Calculated properties

According to r2SCAN, WSc2Ba3O9 (P-3m1) has a square root of the per-axis mean-square displacement (MSD) of Ba at 298 K of 0.078 Å, a square root of the per-axis mean-square displacement (MSD) of Sc at 298 K of 0.062 Å, a square root of the per-axis mean-square displacement (MSD) of W at 298 K of 0.052 Å and a square root of the per-axis mean-square displacement (MSD) of O at 298 K of 0.088 Å.

According to r2SCAN+U, SrMgNiP2O8 (P-1) has a square root of the per-axis mean-square displacement (MSD) of Sr at 298 K of 0.089 Å, a square root of the per-axis mean-square displacement (MSD) of Mg at 298 K of 0.096 Å, a square root of the per-axis mean-square displacement (MSD) of Ni at 298 K of 0.075 Å, a square root of the per-axis mean-square displacement (MSD) of P at 298 K of 0.071 Å and a square root of the per-axis mean-square displacement (MSD) of O at 298 K of 0.091 Å.

At the r2SCAN level, V5S6 (P-31c) shows a square root of the per-axis mean-square displacement (MSD) of V at 298 K of 0.075 Å and a square root of the per-axis mean-square displacement (MSD) of S at 298 K of 0.073 Å.

According to r2SCAN, Rb2SrP2O7 (C2/c) has a square root of the per-axis mean-square displacement (MSD) of Rb at 298 K of 0.142 Å, a square root of the per-axis mean-square displacement (MSD) of Sr at 298 K of 0.094 Å, a square root of the per-axis mean-square displacement (MSD) of P at 298 K of 0.093 Å and a square root of the per-axis mean-square displacement (MSD) of O at 298 K of 0.131 Å.

At the r2SCAN level, Ti5CaO11 (Pnma) shows a square root of the per-axis mean-square displacement (MSD) of Ca at 298 K of 0.097 Å, a square root of the per-axis mean-square displacement (MSD) of Ti at 298 K of 0.065 Å and a square root of the per-axis mean-square displacement (MSD) of O at 298 K of 0.085 Å.

According to r2SCAN, Li4BiRhO6 (C2) has a square root of the per-axis mean-square displacement (MSD) of Li at 298 K of 0.137 Å, a square root of the per-axis mean-square displacement (MSD) of Bi at 298 K of 0.066 Å, a square root of the per-axis mean-square displacement (MSD) of Rh at 298 K of 0.063 Å and a square root of the per-axis mean-square displacement (MSD) of O at 298 K of 0.086 Å.

At the r2SCAN level, MgRh6As4 (P-6m2) shows a square root of the per-axis mean-square displacement (MSD) of Mg at 298 K of 0.126 Å, a square root of the per-axis mean-square displacement (MSD) of Rh at 298 K of 0.078 Å and a square root of the per-axis mean-square displacement (MSD) of As at 298 K of 0.070 Å.

According to r2SCAN, hafnium (Hf) (P6_3/mmc) has a square root of the per-axis mean-square displacement (MSD) of Hf at 298 K of 0.080 Å.

At the r2SCAN level, RhSbS3 (Pnma) shows a square root of the per-axis mean-square displacement (MSD) of Rh at 298 K of 0.070 Å, a square root of the per-axis mean-square displacement (MSD) of Sb at 298 K of 0.107 Å and a square root of the per-axis mean-square displacement (MSD) of S at 298 K of 0.085 Å.

At the r2SCAN level, Ga5Bi3O12 (Ia-3d) shows a square root of the per-axis mean-square displacement (MSD) of Bi at 298 K of 0.095 Å, a square root of the per-axis mean-square displacement (MSD) of Ga at 298 K of 0.067 Å and a square root of the per-axis mean-square displacement (MSD) of O at 298 K of 0.081 Å.

At the r2SCAN+U level, NiCu2O4 (C2/c) shows a square root of the per-axis mean-square displacement (MSD) of Cu at 298 K of 0.063 Å, a square root of the per-axis mean-square displacement (MSD) of Ni at 298 K of 0.078 Å and a square root of the per-axis mean-square displacement (MSD) of O at 298 K of 0.076 Å.

At the r2SCAN level, SrSc3B4O12 (R32) shows a square root of the per-axis mean-square displacement (MSD) of Sr at 298 K of 0.097 Å, a square root of the per-axis mean-square displacement (MSD) of Sc at 298 K of 0.077 Å, a square root of the per-axis mean-square displacement (MSD) of B at 298 K of 0.078 Å and a square root of the per-axis mean-square displacement (MSD) of O at 298 K of 0.096 Å.